Simulation summary

DFT-PBEsol gives orthorhombic intermetallic MnCo2Ga8(110) in #65 (6.4 Å film) a work function of 4.23 eV.

MACE-MPA-0 (machine-learned potential) gives the (010) facet of orthorhombic lanthanum nickel germanide (La3Ni3Ge2) in #63 (10.3 Å film) a surface energy of 0.65 J/m2.

mBEEF predicts that neutral V_Sc (site 2 of 3) in tetragonal ordered Sc0.75In0.125Al0.125N in #111 (32-atom cell) has a net spin moment of the cell of 1 μB and a largest spin moment on one atom of 0.170 μB.

DFT (r2SCAN) gives Si substituting for Ge (4-fold site) in BaIrGe3 in I4mm (1 in 15) a lattice constant a of 4.550 Å, a lattice constant c of 10.23 Å, a mean distance from the doped site to its 4 nearest neighbours of 2.594 Å and a change in volume per atom of -0.607 %.

DFT-PBEsol predicts that rhombohedral intermetallic RuCo2Ni(11-20) in #160 (6.3 Å film) has a magnetic moment of 0.98 μB/atom.

DFT (r2SCAN) gives a neutral Nb vacancy in FeNbF6 in Fm-3m (32-atom cell) a net spin moment of the cell of 17 μB and a largest spin moment on one atom of 3.802 μB.

mBEEF predicts that triclinic ordered GeS0.125Se0.25Te0.625 in #1 (remark: doubtful: the cells may differ in a second way, such as a distortion that only some of them made, so their differences needn't come from the stated change) has a computed widest gap near the Fermi level of 0.566 eV.

PET-OMat-S (machine-learned potential) gives a neutral Ni-on-Ru antisite in LaNiRuGe2 in I-4m2 (25-atom cell, from the pure elements) a formation energy of -0.09 eV.

DFT (r2SCAN) gives tetragonal ordered Ta0.8Nb0.2Ir(101) in #123 (11.3 Å film) a work function of 4.31 eV.

DFT-PBEsol predicts that the (110) surface of Sc2PtSn in P4/mmm (4.6 Å film) has a density of states within about 0.2 eV of the Fermi level of 0.875 states/eV per atom.

hybrid DFT (HSE06) predicts that the (100) facet of orthorhombic beryllium mercury sulfide (BeHgS2) in #33 (12.8 Å film) has an electron affinity of 3.88 eV.

TASK gives a neutral W-on-Se antisite (next to 2 Mo and 1 W) in WMo3Se4Te4 in Pmm2 (24-atom cell) a computed gap between filled and empty levels of 0.000 eV.